formula & system & theory & remark & minimum formation energy among the sites for charge +1 [eV] & E$_{form}$ at the most stable site (q = -1, hydride only for q = -1) [eV] \\
\hline
H_i defect in amorphous In-Sn-Zn oxide, cation ratio In:Sn:Zn = 1:1:1 & 150-atom cell, configuration 3, Fermi energy at the conduction band edge, ½H$_{2}$ reference & HISS & a learned potential made the glass; not checked against measurements & -0.99 & 0.54 \\